Simulation summary

DFT-PBEsol gives Be1 Cd1 P4 Si2 (I-4, no. 82) a hole mass (harmonic mean over directions) of 0.304 m_e, a shear modulus (Hill average) of 52.13 GPa, a Young's modulus (Hill average) of 130.9 GPa, an elastic constant C11 of 138.0 GPa, an elastic constant C12 of 62.52 GPa and an elastic constant C13 of 66.11 GPa.